Within PBE+D3(BJ), B2NP in P-6m2 (at p = 3 GPa) is found to have a ΔV/V0 of -7.439 %.
GeSiCSn in P3m1 (at p = 8 GPa) was studied in DFT (PBEsol), where its ΔV/V0 equals -7.335 %.
CuBiF4 in R-3m (at p = 2.5 GPa) was studied in r2SCAN meta-GGA, where its ΔV/V0 equals -3.161 %.
CdGeNAs in P3m1 (at p = 2 GPa) was studied in DFT (PBE), where its ΔV/V0 equals -2.689 %.
Within DFT (PBEsol), α-Al2O3 in R-3c (at 10 GPa) is found to have a ΔV/V0 of -3.721 %.
KLiTe2 in P63/mmc (at p = 2 GPa) was studied in DFT (PBE), where its ΔV/V0 equals -9.669 %.
SnSi4CGe4 in R3m (at p = 4 GPa) was studied in DFT (PBEsol), where its ΔV/V0 equals -4.500 %.
Ti2WMoAl12 in I4/mmm (at 6 GPa) was studied in DFT (PBEsol), where its ΔV/V0 equals -4.123 %.
Within DFT (PBEsol), Ba2TiZrO6 in P4/mmm (at p = 3 GPa) is found to have a ΔV/V0 of -1.693 %.
Within PBE+D3(BJ), SnBi2Sb2Te7 in P-3m1 (at 1 GPa) is found to have a ΔV/V0 of -2.216 %.
Within DFT (PBE), Mg3Zn2O5 in R-3m (at 8 GPa) is found to have a ΔV/V0 of -4.504 %.
Within r²SCAN+D3(BJ), GaB5N3P3 in P3m1 (at p = 4.5 GPa) is found to have a ΔV/V0 of -3.397 %.
LaBi2FeO6 in R3 (at p = 20 GPa) was studied in r2SCAN meta-GGA, where its ΔV/V0 equals -14.70 %.
MoW2N3 in I4/mmm (at 6 GPa) was studied in r2SCAN meta-GGA, where its ΔV/V0 equals -1.609 %.
TaNbP2 in P-6m2 (at p = 8 GPa) was studied in r2SCAN meta-GGA, where its ΔV/V0 equals -3.709 %.
Within DFT (PBE), KTi2TaO6 in P4mm (at p = 15 GPa) (remark: not the ground state) is found to have a ΔV/V0 of -18.75 %.